First-principles data

compound, space group, method, remark, mean atomic volume [Å^3/atom]
tetragonal Sc2AlN3, I4/mmm, HSE, -, 10.4
triclinic Ba2Pt2Ga3Pb, P1, GGA-PBEsol, -, 24.2
Ca2BiSb, R3m, GGA-PBEsol, -, 32.8
triclinic YRu4As10P2, P1, r²SCAN, -, 17.8
orthorhombic V5Au, Cmmm, r²SCAN, -, 13.8
tetragonal Mg4PtCu, I422, r²SCAN, -, 18.1
Na2LaSbTeS3, Pm, GGA-PBEsol, -, 25.7
monoclinic ordered Ga0.4Al0.6P, Cm, r²SCAN, -, 20.4
Y2ScIrGa3Ge2, Amm2, GGA-PBEsol, -, 18.4
orthorhombic MnCo5Ni4, Pmmm, r²SCAN, doubtful, 11.0
monoclinic ordered LaCsSe0.5S0.5Te, Pm, SG4, -, 37.1
PtNi4Cu4, I4/mmm, EAM (force field), -, 11.4
hexagonal Rb2NaAs, P63/mmc, MACE-MPA-0 (machine-learned potential), -, 37.3
monoclinic Ag2Cu3Al2, C2/m, GGA-PBEsol, -, 13.8
monoclinic Mg3La3Cu3As2P4, Cm, r²SCAN, -, 21.2
Sn2Si5, C2/m, r2SCAN+rVV10, -, 23.7